Computed values

Formula, Theory, Remark, Cahill-Pohl minimum thermal conductivity at 300 K [W/(m K)], Cahill-Pohl minimum thermal conductivity at high temperature [W/(m K)], Longitudinal speed of sound [km/s], Transverse speed of sound [km/s]
amorphous Al78Si22 oxide, r²SCAN+rVV10, a learned potential made the glass, 1.4, 1.7, 7.51, 4.08